Calculated properties

Task: estimate the DFT-r2SCAN result for Pd_W in a-WSi2 (averaged over the different sites) (remark: not checked against measurements; a learned potential made the glass; sites were chosen for an easy hop of the host's atom).
Answer: defect-pair binding energy with a neighbouring V_W (positive: attractive, negative: repulsive) 0.42 eV, E_m into a neighbouring V_W 1.14 eV and relative activation energy for vacancy hopping vs W (barrier difference less binding) -1.64 eV